Simulation summary

* solid C16H36N2O2Sb2 (SMILES CC(C)(C)[O][Sb]12=[Sb]([O]C(C)(C)C)([N]1C(C)(C)C)[N]2C(C)(C)C), crystalline molecular solid, P21/c symmetry, primitive-cell Z = 2: rev-vdW-DF2 (remark: this method missed its lab check on differences between like compounds; melting and decomposition are ignored; this functional's sublimation energies depend on the pseudopotentials) log₁₀[p_vap(25 °C)/Pa] -4.8, log₁₀[p_vap(100 °C)/Pa] -0.3, log₁₀[p_vap(150 °C)/Pa] 1.8, log₁₀[p_vap(200 °C)/Pa] 3.4, temperature for a sublimation pressure of 1 Torr 432 K
* bulk solid Mn(C₁₁H₁₂N)(CO)₃, crystalline molecular solid, P1̄ symmetry, primitive-cell Z = 2: r2SCAN-D4//rev-vdW-DF2 (remark: the same calculation in rev-vdW-DF2 missed its lab check on differences between like compounds; melting and decomposition are ignored; this method overstates metal-organics' vapor pressures, on average over tenfold) log₁₀[p_vap(25 °C)/Pa] -1.4, log₁₀[p_vap(75 °C)/Pa] 1.2, log₁₀[p_vap(125 °C)/Pa] 3.1, log₁₀[p_vap(175 °C)/Pa] 4.6, temperature for a sublimation pressure of 1 Torr 370 K
* solid Mg(tmeda)(hfac)2, crystalline molecular solid, C2/c symmetry, primitive-cell Z = 2: r2SCAN-D4//rev-vdW-DF2 (remark: the same calculation in rev-vdW-DF2 missed its lab check on differences between like compounds; melting and decomposition are ignored; this method overstates metal-organics' vapor pressures, on average over tenfold) log₁₀[p_vap(25 °C)/Pa] -0.5, log₁₀[p_vap(50 °C)/Pa] 1.0, log₁₀[p_vap(100 °C)/Pa] 3.4, log₁₀[p_vap(150 °C)/Pa] 5.2, temperature for a sublimation pressure of 1 Torr 345 K
* solid Tl(acac), molecular crystal, space group Iba2, 4 formula units per primitive cell: r2SCAN+rVV10//rev-vdW-DF2 (remark: the same calculation in rev-vdW-DF2 missed its lab check on differences between like compounds; melting and decomposition are ignored; the molecule's bonding changes as it leaves the crystal) log₁₀[p_vap(25 °C)/Pa] -4.5, log₁₀[p_vap(75 °C)/Pa] -1.7, log₁₀[p_vap(125 °C)/Pa] 0.4, log₁₀[p_vap(175 °C)/Pa] 2.0, temperature for a sublimation pressure of 1 Torr 452 K
* solid Hf(C6H10NO)2(NEt2)2 (C6H10NO has SMILES CN=C(C)C=C(C)[O-]), molecular crystal, space group C2/c, 2 formula units per primitive cell, hypothetical packing copied from the Zr analogue: r2SCAN-D4//rev-vdW-DF2 (remark: the same calculation in rev-vdW-DF2 missed its lab check on differences between like compounds; melting and decomposition are ignored; this method overstates metal-organics' vapor pressures, on average over tenfold) log₁₀[p_vap(25 °C)/Pa] -2.0, log₁₀[p_vap(100 °C)/Pa] 2.1, log₁₀[p_vap(150 °C)/Pa] 4.1, log₁₀[p_vap(200 °C)/Pa] 5.6, temperature for a sublimation pressure of 1 Torr 373 K
* solid K4(OSiMe3)4, crystalline molecular solid, F4̄3c symmetry, primitive-cell Z = 2: PBE0-D4//rev-vdW-DF2 (remark: the same calculation in rev-vdW-DF2 missed its lab check on differences between like compounds; melting and decomposition are ignored; this method overstates metal-organics' vapor pressures, on average over tenfold) log₁₀[p_vap(25 °C)/Pa] -9.4, log₁₀[p_vap(175 °C)/Pa] 1.0, log₁₀[p_vap(225 °C)/Pa] 3.0, log₁₀[p_vap(275 °C)/Pa] 4.7, temperature for a sublimation pressure of 1 Torr 475 K
* solid Mn(C5H4tBu)2, molecular crystal, space group P21/c, 2 formula units per primitive cell: PBE0-D4//rev-vdW-DF2 (remark: the same calculation in rev-vdW-DF2 missed its lab check on differences between like compounds; melting and decomposition are ignored; this method overstates metal-organics' vapor pressures, on average over tenfold) log₁₀[p_vap(25 °C)/Pa] 1.8, log₁₀[p_vap(50 °C)/Pa] 3.0, log₁₀[p_vap(100 °C)/Pa] 4.8, log₁₀[p_vap(150 °C)/Pa] 6.3, temperature for a sublimation pressure of 1 Torr 305 K
* solid Cu(C7H11N2)(C6H12) (C7H11N2 has SMILES CC([NH-])=CC1=NCCC1, C6H12 has SMILES C=CC(C)(C)C), crystal of discrete molecules, P212121, 4 f.u. per primitive cell: rev-vdW-DF2 (remark: this method missed its lab check on differences between like compounds; melting and decomposition are ignored; this method overstates metal-organics' vapor pressures, on average over tenfold; this functional's sublimation energies depend on the pseudopotentials) log₁₀[p_vap(25 °C)/Pa] -2.2, log₁₀[p_vap(75 °C)/Pa] 0.5, log₁₀[p_vap(125 °C)/Pa] 2.5, log₁₀[p_vap(175 °C)/Pa] 4.1, temperature for a sublimation pressure of 1 Torr 387 K